The (10-10) surface of Ga5AlN6 [P31m] (14.4 Å film) was studied in DFT (PBE), where its computed smallest direct gap equals 1.940 eV.
Within DFT (PBE), the (010) surface of MgCd2SeTe2 [Cm] (11.2 Å film) is found to have a computed smallest direct gap of 1.678 eV.